Calculated properties

La on Al's site next to interstitial Cu in α-Al2O3 in R-3c (in its lowest form at each charge) was studied in DD-r²SCAN (remark: not checked against measurements), where its trace of the relaxation volume tensor for q = +1, E_F at the VBM equals 28.0 Å^3, its trace of the relaxation volume tensor for q = +1, E_F at the CBM equals 36.1 Å^3, its rate of change of the formation energy with equibiaxial tensile strain in (001), charge +1, Fermi level at the top of the valence band equals -752 meV/% and its first derivative of the defect formation energy with respect to tensile strain, [100] uniaxial stress, q = +1, Fermi level pinned at the top of the valence band equals -265 meV/%.
a single Co adatom on Al(111) with Sn in a quarter of its top layer was studied in r²SCAN+rVV10 (remark: functionals disagree on its spin; the added element's arrangement is assumed), where its shortest distance to an Al atom at the transition state of the lowest-barrier hop equals 2.25 Å, its height above the topmost atom of the clean surface at the saddle point of the lowest-barrier hop equals 0.56 Å and its absolute value of the Hirshfeld-projected spin moment on the adatom, easiest-hop TS equals 1.62 μB.
HF2⁻-induced Si–Si cleavage of Si(OH)3-SiH2SiH3 in water (cluster model for Si) (plus 3 explicit H2O, etchant conc. 1 M, proceeding associatively) was studied in r²SCAN-D4/SMD//B3LYP-D4 (remark: this method missed its lab check), where its ΔG‡(25 °C, largest rise from reactants or any earlier minimum) equals 47.7 kJ/mol and its log10(k_Eyring/s⁻¹) per bond at 25 °C with 1 mol/L etchant equals 4.4.
the reactant complex of the gas-phase protolysis Sc(acac)3 + CH3OH → Sc(CH3O)(acac)2 + Hacac (singlet; Hacac: acetylacetone (enol), acac: acetylacetonate) was studied in r²SCAN-D4//ωB97X-D3(BJ) (remark: not checked against measurements), where its relative enthalpy ΔH at 298 K (isolated reactants taken as zero) equals -37.3 kJ/mol.
Within HISS, silicon substituting for gallium near the interface of amorphous SiO2 on amorphous InGaZnO4 (6.2 Å into the amorphous InGaZnO4 from interface 2, at a site bonded to 5 O, Fermi level at the VBM of amorphous InGaZnO4, against Si and α-Ga) (remark: one site in one model; not converged with the cell's size; a hybrid's energy for a metal is a doubtful reference; not checked against measurements) is found to have a defect formation energy E_f for q = +1 of -5.51 eV.
the reaction SiH2I2* → SiHI2* + H* on Si-terminated Mo3Si(110) precovered with 7.4 Br per nm² (1.35 nm² cell) was studied in optB88-vdW//rev-vdW-DF2 (remark: the same calculation in rev-vdW-DF2 missed its lab check on clean surfaces' barriers; the layer rearranges into a higher form than its reference, and a lower one may exist; an adsorbed state may be short-lived; only an estimate, as no saddle converged), where its E_a,rev (from separately adsorbed products) equals 0.24 eV.
Within r²SCAN ΔSCF on r²SCAN+rVV10 geometries, a surface Zr atom (bonded to 6 O, and to N of the adsorbate; 1.5 Å below the adsorbate-free surface's top heavy atom) beside the adsorbed product of the step O-Zr(C5H5)(NMe2)2* → O-ZrH(C5H5)(NMe2)* + MeN=CH2 (earlier: ZrCp(NMe2)3 binds at O-H and loses NMe2 as HNMe2) on hydroxylated monoclinic ZrO2(-111), with 4.5 bridging OH per nm² (coverage 0.75 per nm²) (remark: its lab check passed, but had no case like this; the product may have lower forms; less sure for a transition metal in a compound) is found to have a ΔBE(Zr 3d5/2) vs. the substrate peak of -0.07 eV, a Zr 3d5/2 initial-state shift vs. the substrate line of -0.06 eV and a Zr 3d5/2 XPS shift due to final-state effects, measured from the substrate's own peak of -0.01 eV.
Within r2SCAN, an In atom (bonded to 5 O at 2.05 to 2.18 Å) in In-Ga-Zn oxide (amorphous, 2:1:3 metal atomic ratio) (non-defective cell, melt-quench realization 7) (remark: such values missed their lab check, which had only other elements; a learned potential made the glass) is found to have a C_Q(¹¹⁵In) of 159 MHz and an asymmetry parameter η of the electric field gradient tensor of 0.15.